When an O atom (bonded to 1 Ga and 3 Zn; 2.87 Å from the defect) at an O vacancy (charge 0; the missing O was bonded to 3 In and 1 Ga; nearest metals Ga at 1.4 Å, In at 1.9 Å, In at 2.2 Å, In at 2.6 Å and Ga at 3.4 Å) in am-InGaZnO4 is calculated with HSE06 on r²SCAN geometries (remark: such values missed their lab check; a learned potential made the glass), the quadrupole coupling C_Q of ¹⁷O is -3.54 MHz.